rhombohedral Be2Ti2CN2 in #166 by DFT-r2SCAN => net spin moment 0.0 μ_B/atom
Na2Ca6O7 in P-3m1 by DFT-r2SCAN => net spin moment 0.0 μ_B/atom